DFT results

Task: estimate the r²SCAN result for Ga substituting for Hf near the a-HfO₂/a-InGaZn₄O₇ interface (site in the amorphous HfO₂ film, 0.4 Å off interface 2, CN = 7 (O)) (remark: one site in one model; a metastable level in HSE06; involves a charge at which the stack's own anions bond to each other; the same calculation in HSE06 missed its lab check).
Answer: trap energy ET − EV for the +1/0 transition, with respect to the a-InGaZn₄O₇ valence band 0.85 eV

Q: What does HISS give for interstitial Ga near the interface of amorphous Al2O3 on amorphous InGaZn4O7 (0.2 Å into the amorphous Al2O3 from interface 1, bonded to 4 O at charge +3, bonded to 3 O + 2 Zn at charge +1) (remark: one site in one model; one charge is only metastable; includes a wider rearrangement of the stack; the defect moves or rebonds away from this site; not converged with the cell's size; its depth differs with its charge; the same calculation in HSE06 missed its lab check)?
A: The trap energy ET − EV for the +3/+2 transition, with respect to the a-InGaZn₄O₇ valence band is 3.60 eV.